[MACE-MPA-0 (machine-learned potential)] Au2Cu2InAg in I4mm: V/N = 18.0 Å^3/atom